We ran HSE06 on Na2Cd(CO3)2 [R-3] and found that its calculated smallest valence-to-conduction band separation at the same k-point is 5.78 eV.